Calculated properties

gaseous Ga(CF3)3, name: tris(trifluoromethyl)gallium | G0W0@ωB97X-D3(BJ)//ωB97X-D3(BJ) (remark: not checked against measurements) | binding energy of occupied level 2 (counted from the highest, with levels of like energy grouped): 15.0 eV | binding energy of occupied level 3 (counted from the highest, with levels of like energy grouped): 15.6 eV | binding energy of occupied level 4 (counted from the highest, with levels of like energy grouped): 16.2 eV | binding energy of occupied level 5 (counted from the highest, with levels of like energy grouped): 17.2 eV | binding energy of occupied level 6 (counted from the highest, with levels of like energy grouped): 19.6 eV | binding energy of occupied level 7 (counted from the highest, with levels of like energy grouped): 20.4 eV
gaseous ZnMe(iPr), name: isopropyl(methyl)zinc | G0W0@ωB97X-D3(BJ)//ωB97X-D3(BJ) (remark: not checked against measurements) | binding energy of occupied level 2 (counted from the highest, with levels of like energy grouped): 10.9 eV | binding energy of occupied level 3 (counted from the highest, with levels of like energy grouped): 11.9 eV | binding energy of occupied level 4 (counted from the highest, with levels of like energy grouped): 13.4 eV | binding energy of occupied level 5 (counted from the highest, with levels of like energy grouped): 13.5 eV | binding energy of occupied level 6 (counted from the highest, with levels of like energy grouped): 13.8 eV | binding energy of occupied level 7 (counted from the highest, with levels of like energy grouped): 14.7 eV
gaseous MgCp(NHtBu), name: (tert-butylamido)(cyclopentadienyl)magnesium | G0W0@ωB97X-D3(BJ)//ωB97X-D3(BJ) (remark: not checked against measurements) | binding energy of occupied level 2 (counted from the highest, with levels of like energy grouped): 8.9 eV | binding energy of occupied level 3 (counted from the highest, with levels of like energy grouped): 10.5 eV | binding energy of occupied level 4 (counted from the highest, with levels of like energy grouped): 11.7 eV | binding energy of occupied level 5 (counted from the highest, with levels of like energy grouped): 12.7 eV | binding energy of occupied level 6 (counted from the highest, with levels of like energy grouped): 12.9 eV | binding energy of occupied level 7 (counted from the highest, with levels of like energy grouped): 13.1 eV
gaseous MgH(OiPr), name: hydrido(isopropoxo)magnesium | G0W0@ωB97X-D3(BJ)//ωB97X-D3(BJ) (remark: not checked against measurements) | binding energy of occupied level 2 (counted from the highest, with levels of like energy grouped): 10.7 eV | binding energy of occupied level 3 (counted from the highest, with levels of like energy grouped): 12.6 eV | binding energy of occupied level 4 (counted from the highest, with levels of like energy grouped): 13.3 eV | binding energy of occupied level 5 (counted from the highest, with levels of like energy grouped): 13.6 eV | binding energy of occupied level 6 (counted from the highest, with levels of like energy grouped): 14.5 eV | binding energy of occupied level 7 (counted from the highest, with levels of like energy grouped): 15.1 eV